Simulation summary

At the r2SCAN+SOC level, cubic double perovskite Sr2MnWO6 (Fm-3m) shows a Mn orbital magnetic moment (spin quantization axis along [1 1 −1]) of 0.017 μB and a Mn orbital magnetic moment (spin quantization axis along [1 −1 0]) of 0.017 μB.